Calculated properties

(010)-oriented β-Ga2O3 with a hydroxylated surface, 5.8 terminal and 5.8 bridge-bonded OH per nm², reaction O-Sn(OMe)3* + H2O → O-Sn(OH)(OMe)2* + MeOH (co-reactant's ligand exchange; following O-H* + Sn(OMe)4 → O-Sn(OMe)3* + MeOH; the grafted Sn is bonded to two O and one OH of the surface), surface supercell of 1.37 nm² by r²SCAN+rVV10 -> Bader net atomic charge on the reacting Sn atom, transition state 2.58 e, Bader net atomic charge on the reacting H atom, transition state 0.63 e